First-principles data

At the DFT (r2SCAN) level, the (001) surface of Cr2Rh5 (C2/c) (6.7 Å film) (remark: doubtful) shows a magnetic moment of 0.5 μB/atom.
At the PBEsol+DMFT level, Co3Zn (P-6m2) shows a largest lasting moment of a d shell in the paramagnet of 0.736 μB and a largest instantaneous moment of a d shell of 1.616 μB.
According to DFT (PBEsol), a neutral native oxygen interstitial in monoclinic RbCsHOCl (Cm) (30-atom cell, from the pure elements) has a formation energy of 0.4 eV.
According to MS0, a silicon-for-cadmium substitution in CdGeP2 chalcopyrite (1 in 10) has a theoretical widest gap near the Fermi level of 1.064 eV and a theoretical gap between filled and empty levels of 0.000 eV. Experiment gives undoped CdGeP2 (I-42d) a band gap of 1.8 eV.
At the HISS level, a (110) film of CaSnO3 (about 12 Å thick (on the ordered crystal's own axes), with Pb for the outermost Ca) shows a theoretical smallest direct gap of 4.185 eV.
According to MVS, a tetragonal ZnIr3Fe2(110) slab (P4/mmm) (7.6 Å film) has a density of states within about 0.2 eV of the Fermi level of 0.713 states/eV per atom, a spin polarisation near the Fermi level of -54.35 % and a largest spin moment on one atom of 3.286 μB.
At the HSEsol level, a hafnium-for-scandium substitution in cubic ZnCoZrSc (F-43m) (1 in 8) shows a density of states within about 0.4 eV of the Fermi level of 0.448 states/eV per atom, a spin polarisation near the Fermi level of 20.14 %, a net spin moment of the cell of 5.738 μB and a largest spin moment on one atom of 1.837 μB.
According to SOGGA, orthorhombic U4SbPN4 (Cmmm) has a density of states within about 0.4 eV of the Fermi level of 1.536 states/eV per atom, a spin polarisation near the Fermi level of 79.15 % and a largest spin moment on one atom of 1.477 μB.
According to DFT (PBEsol), a neutral native nitrogen interstitial in hexagonal ZnHf4N2S (P-6m2) (32-atom cell, from the pure elements) has a formation energy of -0.8 eV.
At the r2SCAN+rVV10 level, a neutral Ag-on-Co antisite in Co2AgZn9 (P4/mmm) (48-atom cell, from the pure elements) shows a formation energy of 0.1 eV.
At the DFT (PBEsol) level, an orthorhombic Hg4MgSeTe4(100) slab (Imm2) (9.1 Å film) shows an ionization potential of 5.0 eV.
According to DFT (PBEsol), orthorhombic Ga4InAsSb4 (Imm2) has a lowest optical phonon at the zone centre (negative if imaginary) of 45.71 cm⁻¹.
According to hybrid DFT (HSE06), an orthorhombic SnAg2RaSe4(010) slab (I222) (11.3 Å film) has an ionization potential of 5.9 eV.
According to AM05, a film, in (001) orientation, of Ni2Co (about 10 Å thick, with Pt for the outermost Ni) has a density of states within about 0.2 eV of the Fermi level of 1.429 states/eV per atom, a spin polarisation near the Fermi level of -71.56 % and a largest spin moment on one atom of 1.819 μB.
At the HISS level, a tetragonal GaAgMg2Se4(100) slab (I-42m) (6.0 Å film) shows a theoretical band gap of 2.6 eV.
According to hybrid DFT (HSE06), a monoclinic Co2Fe8Si(100) slab (C2/m) (13.7 Å film) has a magnetic moment of 2.4 μB/atom.
According to hybrid DFT (HSE06), an orthorhombic ZnBeS2(010) slab (Pmn21) (14.5 Å film) has a mean distance to the nearest neighbour of 2.145 Å, a distance between the film's outermost nuclei of 12.82 Å and a shortest distance between two atoms of 2.081 Å.
According to r2SCAN+SOC, a niobium-for-zirconium substitution in AlB2-type ZrB2 (1 in 8) has a substitution energy of 0.9 eV.
According to DFT (r2SCAN), a film, in (11-20) orientation, of CuKTe (about 11 Å thick (on the ordered crystal's own axes)) has an ionization potential of 4.0 eV.
At the DFT (r2SCAN) level, hexagonal PtTe (P63/mmc) shows a density of states within about 0.4 eV of the Fermi level of 0.535 states/eV per atom.
According to r2SCAN+rVV10, tetragonal SiS2 has a theoretical widest gap near the Fermi level of 3.502 eV and a theoretical gap between filled and empty levels of 3.502 eV.
According to DFT (PBEsol), a palladium-for-niobium substitution in WC-type NbN (P-6m2) (1 in 18) has a substitution energy of 4.0 eV.
At the hybrid DFT (HSE06) level, an orthorhombic La7Sr(100) slab (Immm) (7.4 Å film) shows a theoretical band gap of 0.0 eV.
At the DFT (PBEsol) level, the (11-20) surface of PtPdNi2 (R-3m) (5.3 Å film) shows a mean distance to the nearest neighbour of 2.479 Å, a distance between the film's outermost nuclei of 4.055 Å and a shortest distance between two atoms of 2.447 Å.
According to DFT (PBEsol), Sb3Te2 (R-3m) has a density of states within about 0.4 eV of the Fermi level of 0.507 states/eV per atom.
According to hybrid DFT (HSE06), monoclinic Sn2ZnBa (C2/c) (remark: doubtful) has a density of states within about 0.4 eV of the Fermi level of 0.234 states/eV per atom.
At the hybrid DFT (HSE06) level, a nickel-for-cobalt substitution in orthorhombic PtCo2Y5 (Fmmm) (1 in 8) shows a substitution energy of -1.3 eV.
At the DFT (PBEsol) level, a neutral antimony-on-indium antisite defect (site 3 of 3) in orthorhombic Al2In3AsSb4 (Imm2) (30-atom cell) shows a theoretical gap between filled and empty levels of 0.000 eV.
According to GAM, a hexagonal Zn2Cu7(10-10) slab (P-62m) (6.0 Å film) has a density of states within about 0.2 eV of the Fermi level of 0.333 states/eV per atom.
According to DFT (PBEsol), the (10-10) surface of Mg4NiAu2 (R-3m) (3.9 Å film) has a surface energy of 1.1 J/m2.
According to hybrid DFT (HSE06), a tetragonal Ni2Fe3Mn(110) slab (P4mm) (4.0 Å film) has a magnetic moment of 2.5 μB/atom.
According to DFT (r2SCAN), a rhombohedral ZrHf3CN2(11-20) slab (R3m) (6.4 Å film) has a theoretical band gap of 0.0 eV.